[HSE06 ΔSCF on r2SCAN+rVV10 geometries] surface-hydroxylated m-HfO2(-111) (2.3 OH_t and 2.3 OH_br per nm²), N atom (in C8H19N2OW; bonded to C and W) of the adsorbed product of the step O-W(NtBu)2(NMe2)* + H2O → O-W(NtBu)2(OH)* + HNMe2 (earlier: W(NtBu)2(NMe2)2 binds at O-H and loses NMe2 as HNMe2), areal coverage of 0.76 per square nanometer (remark: its lab check passed, but had no case like this; the product may have lower forms): N 1s core-level binding energy (CLBE, from the surface's pre-adsorption vacuum level, aligned to one measured peak) = 402.76 eV
[r2SCAN ΔSCF on r2SCAN+rVV10 geometries] α-cristobalite SiO2(101) with 4.9 NH2 per nm², surface N atom (bonded to 2 H and Si, and to Al of the adsorbate; donating an H bond to N; 0.4 Å below the adsorbate-free surface's top heavy atom) beside the adsorbed product of the step N-H* + AlCl3 → N-AlCl2* + HCl, coverage 0.61 per nm² (remark: its lab check passed, but had no case like this; one of several forms of this termination; the surface is metastable, as it has a lower form; the product may have lower forms): N 1s core-level binding energy (CLBE, from the surface's pre-adsorption vacuum level, aligned to one measured peak) = 404.48 eV
[RPBE ΔSCF on r2SCAN+rVV10 geometries] Ru(0001), with a full layer of H in fcc hollows, N atom (in C16H40N4Ta, which has no bond to the surface; bonded to C and Ta) of reacted Ta(NtBu)(NEt2)3 (turned into C16H40N4Ta (with H from the slab, with no bond to the surface)), coverage 0.63 per nm² (remark: its lab check passed, but had no case like this; other products may be lower; the hole is probably overscreened in this small cell; a charge-transfer final state, so the main line may lie higher): EB(N 1s) (EF = 0, calibrated to one experimental line) = 397.95 eV
[HSE06 ΔSCF on r2SCAN+rVV10 geometries] β-Si3N4 (0001) with surface densities of 6.0 nm⁻² for OH and 6.0 nm⁻² for NH, N atom (in C16H40N4Ta, which has no bond to the surface; bonded to 2 C and Ta; one of 2 alike) of reacted Ta(NtBu)(NEt2)3 (turned into C16H40N4Ta (with H from the slab, with no bond to the surface)), areal coverage of 0.67 per square nanometer (remark: its lab check passed, but had no case like this; the surface is metastable, as it has a lower form; other products may be lower): N 1s core-level binding energy (CLBE, from the surface's pre-adsorption vacuum level, aligned to one measured peak) = 404.01 eV, N 1s core-level shift with respect to the substrate line = 1.11 eV
[PBEsol ΔSCF on r2SCAN+rVV10 geometries] (OH + H)/Si(100)-(2×1) (one pair per dimer, all OH on one side of the row), N atom (in C16H41HfN4; bonded to 2 C and Hf; one of 3 alike) of reacted Hf(NEt2)4 (turned into C16H41HfN4 (with H from the slab, on O)), areal coverage of 0.42 per square nanometer (remark: its lab check passed, but had no case like this; the surface is metastable, as it has a lower form; other products may be lower): N 1s core-level binding energy (CLBE, from the surface's pre-adsorption vacuum level, aligned to one measured peak) = 402.22 eV
[r2SCAN ΔSCF on r2SCAN+rVV10 geometries] bare AlN(10-10), surface N atom (bonded to 3 Al, and to Si of the adsorbate; 0.2 Å above the adsorbate-free surface's top heavy atom) beside the adsorbed product of the step Si2Cl6 → SiCl3* + SiCl3* (SiCl3 = trichlorosilyl), coverage 1.08 per nm² (remark: its lab check passed, but had no case like this; the product may have lower forms): N 1s core-level binding energy (CLBE, from the surface's pre-adsorption vacuum level, aligned to one measured peak) = 402.68 eV, N 1s core-level shift with respect to the substrate line = 1.57 eV, initial-state contribution to the N 1s core-level shift relative to the substrate peak = 1.54 eV, final-state (screening) contribution to the N 1s binding energy shift from the substrate line = 0.03 eV
[RPBE ΔSCF on r2SCAN+rVV10 geometries] clean (111) surface of copper, N atom (bonded to 2 C and Sn; one of 2 alike) of intact adsorbed Sn(NMe2)4, areal coverage of 0.67 per square nanometer (remark: its lab check passed, but had no case like this; partly dissociated, with a bond stretched by over 18%; at best metastable, as a reacted form is lower): EB(N 1s) (EF = 0, calibrated to one experimental line) = 397.25 eV
[r2SCAN ΔSCF on r2SCAN+rVV10 geometries] bare cubic TaN(100), distorted, surface N atom (bonded to 5 Ta, and to Si of the adsorbate; 0.6 Å below the adsorbate-free surface's top heavy atom) beside intact adsorbed SiH2(NEt2)2, coverage 0.65 per nm² (remark: its lab check passed, but had no case like this; the thin slab distorts; the surface is metastable, as it has a lower form; the slab is probably too thin, so it may be 0.4 eV off): EB(N 1s) (EF = 0, calibrated to one experimental line) = 397.95 eV, N 1s core-level shift with respect to the substrate line = -0.47 eV, initial-state contribution to the N 1s core-level shift relative to the substrate peak = -0.79 eV, final-state (screening) contribution to the N 1s binding energy shift from the substrate line = 0.32 eV
[PBEsol ΔSCF on r2SCAN+rVV10 geometries] fluorinated wurtzite ZnO(10-10) (F coverage 11.9 nm⁻²), N atom (bonded to 2 C and Si) of intact adsorbed SiMe2(NMe2)2, areal coverage of 0.75 per square nanometer (remark: its lab check passed, but had no case like this; the surface is metastable, as it has a lower form; a bond of the surface opens): N 1s core-level binding energy (CLBE, from the surface's pre-adsorption vacuum level, aligned to one measured peak) = 405.21 eV
[HSE06 ΔSCF] a-HfO2-coated a-InGaZn4O7, added N atom (bonded to 1 Ga at 1.83 Å and 3 Zn at 1.99 to 2.05 Å; 1.9 Å into the amorphous InGaZn4O7 from the interface) at an O vacancy with 2 N in place of 2 O beside it (charge +6; 1.3 Å into the amorphous InGaZn4O7 from the interface) in a stack (remark: atoms' shifts narrowly missed their lab check; one small model of the interface; includes a wider rearrangement of the stack; an unsure alignment; atoms move off their sites; the defect has rebonded away from its first site): N 1s core-electron binding energy (CEBE) relative to Ev of amorphous InGaZn4O7, after one-point calibration to experiment = 394.95 eV